{"formula": "Ca2Zn3Ge", "sg": "P-6m2", "xc": "r2SCAN+rVV10", "density [g/cc]": 4.61, "energy above the convex hull of competing phases [meV per atom]": 52, "cohesion energy [eV/atom]": 2.67, "electronic density of states at the Fermi level N(EF) [per eV per atom]": 0.45}
{"formula": "Cu20O40As7Se", "sg": "P1", "xc": "r2SCAN+U", "density [g/cc]": 5.27, "energy above the convex hull of competing phases [meV per atom]": 28, "electronic density of states at the Fermi level N(EF) [per eV per atom]": 0.13}
{"formula": "polythene (CH2)", "sg": "Pnma", "xc": "r2SCAN+rVV10", "density [g/cc]": 1.11, "energy above the convex hull of competing phases [meV per atom]": 31, "cohesion energy [eV/atom]": 4.31}
{"formula": "Li3Tm4Te8", "sg": "P-3m1", "xc": "r2SCAN+rVV10", "density [g/cc]": 6.55, "energy above the convex hull of competing phases [meV per atom]": 36, "electronic density of states at the Fermi level N(EF) [per eV per atom]": 0.25}
{"formula": "MgSc10Hf4O24", "sg": "P-1", "case": "no spin", "xc": "DFT (r2SCAN)", "density [g/cc]": 5.74, "cohesion energy [eV/atom]": 7.23}
{"formula": "GaAuBa", "sg": "P6_3/mmc", "xc": "DFT (LDA)", "density [g/cc]": 8.55, "energy above the convex hull of competing phases [meV per atom]": 69, "electronic density of states at the Fermi level N(EF) [per eV per atom]": 0.70}
{"formula": "kilchoanite (tricalcium disilicate)", "xc": "DFT (r2SCAN)", "density [g/cc]": 3.00, "energy above the convex hull of competing phases [meV per atom]": 1, "cohesion energy [eV/atom]": 6.26, "expt.": "density = 2.992 g/cm³ (kilchoanite)"}
{"formula": "AlCo5Ca24O36", "sg": "P-3", "xc": "r2SCAN+U", "density [g/cc]": 3.87, "energy above the convex hull of competing phases [meV per atom]": 39, "electronic density of states at the Fermi level N(EF) [per eV per atom]": 0.23}
{"formula": "Co4MnHf", "sg": "F-43m", "xc": "DFT (r2SCAN)", "density [g/cc]": 10.11, "energy above the convex hull of competing phases [meV per atom]": -23, "cohesion energy [eV/atom]": 5.01, "electronic density of states at the Fermi level N(EF) [per eV per atom]": 1.08}
{"formula": "MoW7Zn16O32", "sg": "C2", "xc": "r2SCAN+U", "density [g/cc]": 6.53}
{"formula": "BaCsPS4", "sg": "Pnma", "xc": "DFT (r2SCAN)", "density [g/cc]": 3.47, "energy above the convex hull of competing phases [meV per atom]": -42, "cohesion energy [eV/atom]": 3.98}
{"formula": "GdK3Br3Cl3", "sg": "P2_1", "xc": "r2SCAN+rVV10", "density [g/cc]": 3.17, "energy above the convex hull of competing phases [meV per atom]": 29, "cohesion energy [eV/atom]": 3.81}
{"formula": "Mg3CaO4", "sg": "Cmmm", "xc": "DFT (r2SCAN)", "density [g/cc]": 3.51, "energy above the convex hull of competing phases [meV per atom]": 97, "cohesion energy [eV/atom]": 5.26}
{"formula": "tantalum nickel selenide (Ta2NiSe5)", "sg": "Cmcm", "xc": "r2SCAN+rVV10", "density [g/cc]": 7.65, "energy above the convex hull of competing phases [meV per atom]": -25, "cohesion energy [eV/atom]": 5.22, "electronic density of states at the Fermi level N(EF) [per eV per atom]": 0.18}
{"formula": "WGeAs", "sg": "C2/m", "xc": "DFT (r2SCAN)", "density [g/cc]": 10.85, "energy above the convex hull of competing phases [meV per atom]": 37, "cohesion energy [eV/atom]": 4.92, "electronic density of states at the Fermi level N(EF) [per eV per atom]": 0.18}
{"formula": "Ho5PbTe5", "sg": "C2/m", "xc": "r2SCAN+rVV10", "density [g/cc]": 8.15, "energy above the convex hull of competing phases [meV per atom]": -11, "electronic density of states at the Fermi level N(EF) [per eV per atom]": 0.21}
{"formula": "cadmium orthostannate (Cd2SnO4)", "sg": "R-3", "xc": "DFT (r2SCAN)", "density [g/cc]": 6.31, "energy above the convex hull of competing phases [meV per atom]": 149, "cohesion energy [eV/atom]": 3.79}
{"formula": "Sc3GeN2", "sg": "P6_3/mmc", "xc": "DFT (r2SCAN)", "density [g/cc]": 4.66, "energy above the convex hull of competing phases [meV per atom]": 47, "cohesion energy [eV/atom]": 5.96, "electronic density of states at the Fermi level N(EF) [per eV per atom]": 0.18}
{"formula": "Zn2CdMgTe4", "sg": "I-4", "xc": "r2SCAN+rVV10", "density [g/cc]": 5.19, "energy above the convex hull of competing phases [meV per atom]": 9, "cohesion energy [eV/atom]": 2.69}
{"formula": "CdZn3Ni36O40", "sg": "P-1", "xc": "hybrid DFT (HSE06)", "density [g/cc]": 6.87, "energy above the convex hull of competing phases [meV per atom]": 23}
{"formula": "As4Se2S", "sg": "R-3m", "xc": "r2SCAN+D4", "density [g/cc]": 5.10, "energy above the convex hull of competing phases [meV per atom]": 44, "electronic density of states at the Fermi level N(EF) [per eV per atom]": 0.00}
{"formula": "NdBiOS2", "sg": "P4/nmm", "xc": "r2SCAN+rVV10", "density [g/cc]": 6.48, "energy above the convex hull of competing phases [meV per atom]": 16}
{"formula": "barium bismuthate (BaBiO3)", "sg": "R3", "xc": "DFT (r2SCAN)", "density [g/cc]": 7.20, "energy above the convex hull of competing phases [meV per atom]": 90, "cohesion energy [eV/atom]": 4.45, "expt.": "BaBiO3 (orthorhombic): density = 7.88 g/cm³"}
{"formula": "iseite (Mo3Mn2O8)", "xc": "r2SCAN+U", "density [g/cc]": 5.82, "energy above the convex hull of competing phases [meV per atom]": 72, "expt.": "density = 5.75 g/cm³ (pycnometry)"}
{"formula": "BiNd2O", "sg": "P4/nmm", "xc": "DFT (r2SCAN)", "density [g/cc]": 8.53, "energy above the convex hull of competing phases [meV per atom]": 17, "electronic density of states at the Fermi level N(EF) [per eV per atom]": 0.41}
{"formula": "Ca4In2N", "sg": "I41/amd", "xc": "DFT (r2SCAN)", "density [g/cc]": 3.86, "energy above the convex hull of competing phases [meV per atom]": -36, "cohesion energy [eV/atom]": 3.36, "electronic density of states at the Fermi level N(EF) [per eV per atom]": 0.28, "expt.": "Ca4In2N (tetragonal): density = 3.82 g/cm³ (X-ray density from lattice parameters)"}
{"formula": "Pt2In3", "sg": "P-3m1", "xc": "DFT (r2SCAN)", "density [g/cc]": 12.13, "energy above the convex hull of competing phases [meV per atom]": 14, "cohesion energy [eV/atom]": 4.31, "electronic density of states at the Fermi level N(EF) [per eV per atom]": 0.20}
{"formula": "CuZn3InS5", "sg": "P1", "xc": "DFT (r2SCAN)", "density [g/cc]": 4.39, "energy above the convex hull of competing phases [meV per atom]": 11, "cohesion energy [eV/atom]": 3.38}
{"formula": "Ruddlesden-Popper Cr2Sr3O7", "xc": "DFT (r2SCAN)", "density [g/cc]": 5.46, "cohesion energy [eV/atom]": 5.44, "electronic density of states at the Fermi level N(EF) [per eV per atom]": 0.403}
{"formula": "Dy5CsS8", "sg": "C2/m", "xc": "r2SCAN+rVV10", "density [g/cc]": 5.33, "energy above the convex hull of competing phases [meV per atom]": 19}
{"formula": "Hg4Te2SeS", "sg": "I-42m", "xc": "r2SCAN+rVV10", "density [g/cc]": 7.85, "energy above the convex hull of competing phases [meV per atom]": 37, "cohesion energy [eV/atom]": 1.89, "electronic density of states at the Fermi level N(EF) [per eV per atom]": 0.01}
{"formula": "chalcopyrite BeGeAs2", "xc": "r2SCAN+rVV10", "density [g/cc]": 4.90, "energy above the convex hull of competing phases [meV per atom]": -66, "cohesion energy [eV/atom]": 3.76}